Simulation summary

We ran PBEsol on a neutral Ge vacancy (next to 2 S and 1 Se) in a sheet of Ge2SSe (36-atom cell) and found that its work function is 4.78 eV. When the tetrapalladium sulfide (100) surface in P-42_1c (10.1 Å film) is calculated with LDA, the work function is 5.18 eV.